First-principles data

| Compound | System | Functional | Remark | Zn 1s binding energy shift in the initial-state approximation, relative to the Zn mean in the pristine film [eV] | Zn 1s binding energy shift without final-state effects, relative to the same atom in the absence of the defect [eV] |
|---|---|---|---|---|---|
| amorphous InGaZnO4 (cooled at 3 K/ps) | Zn atom (bonded to 4 O; 3.96 Å from the defect) at an O vacancy (charge +2; the missing O was bonded to 1 In, 1 Ga and 2 Zn; nearest metals Zn at 1.8 Å, Zn at 1.8 Å, Ga at 2.7 Å, In at 3.0 Å and Zn at 3.0 Å) | r2SCAN | not checked against measurements; a learned potential made the glass; includes a lasting rearrangement of the glass; without the cell's charged background, about 0.2 eV higher per unit of positive charge; with the core hole its sign may differ | 0.42 | 0.36 |